Simulation summary

PBEsol gives Ba2TbSbO6 [Fm-3m] a largest atomic spin magnetic moment of 5.785 μB.
SevenNet-0 (machine-learned potential) gives Pt2AgCu4 [R3m] a bulk modulus B$_{0}$ of 158 GPa.
LAK gives Ti8CoIr [P21/m] a theoretical band gap of 0.0 eV.
r²SCANh predicts that GdS$_{2}$ [P2$_{1}$/c] has a total magnetic moment per atom of 2.3 μB/atom.
DD-PBE0 gives C$_{4}$H$_{4}$Cl$_{2}$HgN$_{2}$ [C2/c] a theoretical smallest direct gap of 4.846 eV.
PBEsol gives Au3Al [Immm] an atomic volume of 17 Å³ per atom.
r²SCAN predicts that CsRb2Au3Sb2 [R-3m] has a theoretical smallest direct gap of 1.405 eV.
SOGGA predicts that VTaMnGe [F$\bar{4}$3m] has an atomic volume of 14 Å³ per atom.
r²SCAN+D3(BJ)-ATM+SOC predicts that ordered Cd$_{0.6}$Mg$_{0.4}$Se$_{0.8}$Te$_{0.2}$ [Imm2] has a formation energy from the elements of -1.0 eV/atom.
PBEsol predicts that Pd$_{5}$PtC$_{2}$ [C2] has a formation energy from the elements of 0.1 eV/atom.
PET-OMat-S (machine-learned potential) gives Mn$_{2}$Rh$_{5}$Cu [I4/mmm] (pressure: 16 GPa) (remark: not the ground state) an atomic volume of 12 Å³ per atom.
GFN1-xTB (tight binding) predicts that ordered In$_{0.2}$Ga$_{0.8}$P$_{0.4}$As$_{0.6}$ [Imm2] (-1.5% (001) biaxial strain) has an elastic strain energy of 3.090 meV/atom and a mean in-plane stress (negative in compression) of -1.421 GPa.